Computed values

Ta<sub>2</sub>PdS<sub>6</sub> (C2/m, #12) was studied in r2SCAN+D3(BJ)+SOC, where its density of states within about 0.4 eV of the Fermi level equals 0.098 states/eV per atom.